Calculated properties

According to r2SCAN, Sr2Ag3Al5 (space group Ibam) has a heat of formation of -0.28 eV per atom.
At the r2SCAN level, RhSbTe (space group P21/c) shows a heat of formation of -0.56 eV per atom.